Computed values

* Ti6V7 (R-3m), neutral Ti vacancy (14-fold site), 52-atom cell: r2SCAN+D3(BJ) density of states within about 0.4 eV of the Fermi energy 1.638 states/eV per atom
* trigonal CaSrS₂O₈ (P3̄m1, no. 164), N substituting for O (N_O) (1-fold site), 1-in-24 replacement: PBEsol net spin magnetization integrated over the cell 1 Bohr magnetons, highest spin moment of any atom 0.461 Bohr magnetons